* tetragonal strontium ruthenium gallium nitride Sr2RuGaN (P4/mmm): r²SCAN+SOC density of electronic states g(E) within roughly 0.2 eV on either side of the Fermi level 0.411 states/eV per atom
* orthorhombic vanadium germanide V5Ge (Cmmm): mBEEF density of electronic states g(E) within roughly 0.2 eV on either side of the Fermi level 0.857 states/eV per atom
* tetragonal SnGe4C (I-4m2): PBEsol density of electronic states g(E) within roughly 0.2 eV on either side of the Fermi level 0.252 states/eV per atom
* trigonal Sc3Sb2Te (P-3m1): WC density of electronic states g(E) within roughly 0.2 eV on either side of the Fermi level 0.394 states/eV per atom
* tetragonal Sr2BaIn intermetallic (P4mm): AM05 (remark: doubtful: it relaxed to a cell whose proportions differ from the given one's by over 8%) density of electronic states g(E) within roughly 0.2 eV on either side of the Fermi level 0.883 states/eV per atom, average Fermi velocity 2.918 10⁵ m/s
* trigonal ZrWS2Te2 (P3m1): HSE06 density of electronic states g(E) within roughly 0.2 eV on either side of the Fermi level 0.166 states/eV per atom
* MoPt2-type VPt2 (Immm), -0.75% biaxial strain in the (010) plane: PBEsol density of electronic states g(E) within roughly 0.2 eV on either side of the Fermi level 0.662 states/eV per atom, average Fermi velocity 4.841 10⁵ m/s, strain-induced change in total energy 1.876 meV per atom, ⟨σ_∥⟩ (tension positive) -2.775 GPa
* tetragonal YC2 (I4/mmm), +2% equibiaxial strain in (001): HSE06 density of electronic states g(E) within roughly 0.2 eV on either side of the Fermi level 0.228 states/eV per atom, average Fermi velocity 10.48 10⁵ m/s, strain-induced change in total energy 8.433 meV per atom, ⟨σ_∥⟩ (tension positive) 4.704 GPa